{"formula": "LiSbTi2S6", "sg": "R3", "case": "-0.75% uniaxial strain along [0001]", "xc": "PBE", "mean transverse strain [%]": 0.217}
{"formula": "As3Ca4Cd4Cl4P", "sg": "#187", "case": "(0001) in-plane biaxial strain of +1%", "xc": "PBE", "volume [Å³ per atom]": 29.4}